Simulation summary

compound & theory & remark & thermochemical threshold energy at 0 K [eV] \\
\hline
gas-phase ion-pair formation e⁻ + GaCl2(StBu) → GaCl2⁻ + StBu⁺ (rearranged) + e⁻ & B2GP-PLYP-D3(BJ)//ωB97X-D3(BJ) & not checked against measurements & 6.71 \\
gas-phase dissociative electron attachment e⁻ + TaCl4(OSiMe3) → TaCl4⁻ + OSiMe3 & ωB97M-V//ωB97X-D3(BJ) & not checked against measurements; a ground state's spin is unsure & 2.92 \\
gas-phase dissociative ionization e⁻ + SnH3(OMe) → SnH3⁺ + OCH3 + 2 e⁻ & B2GP-PLYP-D3(BJ)//ωB97X-D3(BJ) & not checked against measurements & 10.87 \\
the gas-phase dissociative ionization e⁻ + ZnEtPh → ZnEt + Ph⁺ + 2 e⁻ & PBE0-D3(BJ)//ωB97X-D3(BJ) & not checked against measurements & 11.58 \\